1. monoclinic Al2Si2S5O (Cm, no. 8): BEEF-vdW formation energy -1.07 eV atom⁻¹
2. In6AsP5 (P31m): r²SCAN orientationally averaged effective hole mass (harmonic average) 0.180 mₑ, polycrystalline shear modulus in the Voigt-Reuss-Hill approximation 33.25 GPa, aggregate Young's modulus Y (VRH) 85.48 GPa, ΔE_mix vs. P63mc InP and P63mc InAs 1.784 meV/atom, Hill-averaged Poisson ratio 0.285, theoretical Vickers hardness (Hv, empirical model) 5.021 GPa
3. V8W (I4/mmm): HSEsol theoretical energy gap 0.00 eV
4. triclinic ordered Hf0.5Zr0.5S0.75Se1.25 (P1, no. 1), neutral vacancy on the Zr sublattice (VZr) (next to 4 S and 2 Se), 24-atom cell, from the pure elements: r²SCAN+D3(BJ) (remark: doubtful: the cell, or its vacuum, may be too small for this result) formation enthalpy 7.43 eV
5. (100) orthorhombic PdCs2Te2 surface (Immm, no. 71), 6.1 Å film: r²SCAN specific surface energy 0.47 J/m2
6. (0001) trigonal Pd2Pt7 surface (P-31m, no. 162), 6.8 Å film: EAM (force field) specific surface energy 2.41 J/m2
7. monoclinic Al2CuPt2Ti (P2/m, no. 10): SOGGA DOS near EF (about ±0.4 eV) 0.451 states/eV per atom
8. (001) orthorhombic RhMoTi3 surface (Cmcm, no. 63), 6.6 Å film: vdW-DF-C09 (remark: doubtful: it includes the strain energy of another functional's geometry) specific surface energy 2.67 J/m2